vdW-DF2 predicts that HBr adsorbed on bare W(110) (coverage 0.88 per nm², intact) (remark: at best metastable, as a reacted form is lower in r2SCAN+rVV10) has a shortest adsorbate–surface Br–W distance of 3.12 angstrom.